DFT results

HSE06 on r2SCAN geometries gives an O atom (bonded to 2 Ga and 1 Zn; to 1 In, 2 Ga and 1 Zn without the defect; 3.73 Å from the defect) at an O vacancy (charge 0; the missing O was bonded to 2 In and 1 Ga; nearest metals In at 1.6 Å, In at 1.8 Å, Ga at 2.8 Å, In at 3.2 Å and In at 3.9 Å) in amorphous multicomponent oxide with In, Ga and Zn cations in a mole ratio of 4:1:1 (remark: such values missed their lab check; a learned potential made the glass; includes a lasting rearrangement of the glass) a NQCC C_Q for ¹⁷O of 4.87 MHz.
HSE06 on r2SCAN geometries gives an O atom (bonded to 1 In, 1 Ga and 2 Zn; 3.74 Å from the defect) at interstitial H (charge +1; as a hydroxyl; nearest metals Ga at 2.7 Å, In at 2.8 Å, In at 2.8 Å, In at 2.8 Å and Zn at 2.9 Å) in amorphous multicomponent oxide with In, Ga and Zn cations in a mole ratio of 3:1:2 (remark: such values missed their lab check; a learned potential made the glass; includes a lasting rearrangement of the glass) a NQCC C_Q for ¹⁷O of 3.32 MHz.
r²SCAN gives an O atom (bonded to 2 In and 2 Ga; 2.82 Å from the defect) at interstitial H (charge -1; as a hydroxyl; nearest metals Ga at 2.4 Å, In at 2.6 Å, Ga at 2.6 Å, In at 3.0 Å and Zn at 3.1 Å) in amorphous multicomponent oxide with In, Ga and Zn cations in a mole ratio of 2:3:1 (remark: such values missed their lab check; a learned potential made the glass; metals trap two of the electrons, and in HSE06 such forms are almost never as stable as charge +1) a NQCC C_Q for ¹⁷O of 2.92 MHz and a quadrupolar asymmetry parameter η<sub>Q</sub> of 0.27.
r²SCAN gives an O atom (bonded to 3 In and 1 Ga; 3.45 Å from the defect) at interstitial H (charge -1; as a hydroxyl; nearest metals In at 2.6 Å, In at 2.6 Å, Zn at 2.7 Å, Zn at 2.8 Å and Zn at 3.0 Å) in amorphous multicomponent oxide with In, Ga and Zn cations in a mole ratio of 2:1:2 (remark: such values missed their lab check; a learned potential made the glass; it may ionize in a larger cell; metals trap two of the electrons, and in HSE06 such forms are almost never as stable as charge +1; includes a lasting rearrangement of the glass) a NQCC C_Q for ¹⁷O of 2.20 MHz and a quadrupolar asymmetry parameter η<sub>Q</sub> of 0.49.
r²SCAN gives an O atom (bonded to 1 In, 1 Ga and 2 Zn; 3.91 Å from the defect) at interstitial H (charge +1; as a hydroxyl; nearest metals Zn at 2.2 Å, Zn at 2.4 Å, Zn at 2.7 Å, In at 2.7 Å and In at 2.9 Å) in InGaZnO<sub>4</sub> in the amorphous phase (remark: such values missed their lab check; a learned potential made the glass) a NQCC C_Q for ¹⁷O of -1.31 MHz and a quadrupolar asymmetry parameter η<sub>Q</sub> of 0.86.
r²SCAN gives an O atom (bonded to 1 In, 1 Ga and 1 Zn; to 1 In, 1 Ga and 2 Zn without the defect; 2.56 Å from the defect) at an O vacancy (charge 0; the missing O was bonded to 2 In, 1 Ga and 1 Zn; nearest metals In at 1.8 Å, In at 1.9 Å, Ga at 2.2 Å, Zn at 2.5 Å and Ga at 3.6 Å) in amorphous In-Ga-Zn oxide (In:Ga:Zn = 1:3:2) (remark: such values missed their lab check; a learned potential made the glass) a NQCC C_Q for ¹⁷O of 3.43 MHz and a quadrupolar asymmetry parameter η<sub>Q</sub> of 0.72.
r²SCAN gives an O atom (bonded to 2 Ga and 1 Zn; to 1 In and 2 Ga without the defect; 3.09 Å from the defect) at an O vacancy (charge +2; the missing O was bonded to 1 In, 1 Ga and 2 Zn; nearest metals Zn at 1.8 Å, In at 2.3 Å, Zn at 2.5 Å, Zn at 3.0 Å and Ga at 3.1 Å) in amorphous multicomponent oxide with In, Ga and Zn cations in a mole ratio of 1:1:2 (remark: such values missed their lab check; a learned potential made the glass; includes a lasting rearrangement of the glass) a NQCC C_Q for ¹⁷O of 4.50 MHz and a quadrupolar asymmetry parameter η<sub>Q</sub> of 0.76.
LAK on r2SCAN geometries predicts that an O atom (bonded to 3 In; 2.72 Å from the defect) at an O vacancy (charge +2; the missing O was bonded to 4 In; nearest metals In at 2.5 Å, In at 2.6 Å, In at 2.6 Å, In at 2.8 Å and In at 3.3 Å) in amorphous In2O3 (remark: such values missed their lab check; a learned potential made the glass) has a NQCC C_Q for ¹⁷O of 5.32 MHz.
r²SCAN gives an O atom (bonded to 3 In and 1 Zn at 1.99 to 2.28 Å) (the higher in coupling of 2 such) in amorphous In-Ga-Zn oxide (In:Ga:Zn = 5:1:3) (defect-free, quenched sample 3) (remark: such values missed their lab check; a learned potential made the glass) a NQCC C_Q for ¹⁷O of 2.43 MHz and a quadrupolar asymmetry parameter η<sub>Q</sub> of 0.79.
HSE06 on r2SCAN geometries predicts that an O atom (bonded to 3 In and 2 Zn; 3.03 Å from the defect) at an O vacancy (charge 0; the missing O was bonded to 3 In and 1 Zn; nearest metals In at 2.0 Å, In at 2.0 Å, In at 2.7 Å, Zn at 2.7 Å and Zn at 2.9 Å) in amorphous indium-zinc oxide (1:3 In:Zn) (remark: such values missed their lab check; a learned potential made the glass; it may ionize in a larger cell) has a NQCC C_Q for ¹⁷O of -1.80 MHz.
HSE06 on r2SCAN geometries predicts that an O atom (bonded to 1 In, 1 Ga and 1 Zn; to 2 In, 1 Ga and 1 Zn without the defect; 2.18 Å from the defect) at interstitial H (charge -1; as a hydroxyl; nearest metals Zn at 2.4 Å, In at 2.6 Å, In at 2.8 Å, In at 2.9 Å and In at 3.1 Å) in amorphous multicomponent oxide with In, Ga and Zn cations in a mole ratio of 5:1:6 (remark: such values missed their lab check; a learned potential made the glass; metals trap two of the electrons, and in HSE06 such forms are almost never as stable as charge +1; includes a lasting rearrangement of the glass) has a NQCC C_Q for ¹⁷O of -2.09 MHz.
HSE06 on r2SCAN geometries predicts that an O atom (bonded to 1 Ga and 3 Zn; to 1 In, 1 Ga and 2 Zn without the defect; 1.94 Å from the defect) at an O vacancy holding two H (charge +2; as one H on metal and a hydroxyl; the missing O was bonded to 1 In and 3 Zn; nearest metals Zn at 1.7 Å, Zn at 2.2 Å, Zn at 2.2 Å, In at 2.5 Å and Zn at 3.0 Å) in amorphous multicomponent oxide with In, Ga and Zn cations in a mole ratio of 2:1:3 (remark: such values missed their lab check; a learned potential made the glass) has a NQCC C_Q for ¹⁷O of 2.18 MHz.
LAK on r2SCAN geometries predicts that an O atom (bonded to 2 Ga and 1 Zn; 3.78 Å from the defect) at interstitial H (charge +1; as a hydroxyl; nearest metals Ga at 2.5 Å, Ga at 2.5 Å, Zn at 2.6 Å, Zn at 2.9 Å and Ga at 3.1 Å) in amorphous Ga-Zn oxide (Ga:Zn = 5:1) (remark: such values missed their lab check; a learned potential made the glass) has a NQCC C_Q for ¹⁷O of 5.11 MHz.
r2SCAN with semicore states gives an O atom (bonded to 2 In and 1 Ga at 1.85 to 2.10 Å) in amorphous indium-gallium oxide (2:1 In:Ga) (non-defective cell, melt-quench realization 1) (remark: such values missed their lab check; a learned potential made the glass) a NQCC C_Q for ¹⁷O of 5.42 MHz.
LAK on r2SCAN geometries predicts that an O atom (bonded to 2 Ga; to 1 In and 2 Ga without the defect; 2.58 Å from the defect) at an O vacancy holding one H (charge -1; as H on metal; the missing O was bonded to 1 In, 1 Ga and 1 Zn; nearest metals In at 2.2 Å, In at 2.6 Å, Ga at 3.3 Å, Zn at 3.6 Å and Ga at 3.8 Å) in amorphous multicomponent oxide with In, Ga and Zn cations in a mole ratio of 2:1:1 (remark: such values missed their lab check; a learned potential made the glass; it may ionize in a larger cell; metals trap two of the electrons, and in HSE06 such forms are almost never as stable as charge +1; includes a lasting rearrangement of the glass) has a NQCC C_Q for ¹⁷O of 3.95 MHz.
r²SCAN gives an O atom (bonded to 2 Ga and 2 Zn at 1.86 to 2.23 Å) in amorphous gallium-zinc oxide (1:1 Ga:Zn) (non-defective cell, melt-quench realization 1) (remark: such values missed their lab check; a learned potential made the glass) a NQCC C_Q for ¹⁷O of 4.32 MHz and a quadrupolar asymmetry parameter η<sub>Q</sub> of 0.47.